Computed values

With r²SCAN, we obtain for polar orthorhombic (Pca21) HfO2 with Be on 3.12% of the cation sites and compensating vacancies on 1.56% of the O sites ((111) film at +2% biaxial strain, one quasi-random Hf31BeO63 cell, lowest unconstrained path found for polarization reversal in 32 formula units) (remark: not checked against measurements) a ferroelectric switching energy barrier of 36.0 meV per formula unit.